Simulation summary

Crystal & Method & Average hole effective mass [mₑ] \\
\hline
wurtzite lithium chloride & r2SCAN+rVV10, averaged at 300 K & 2.12 \\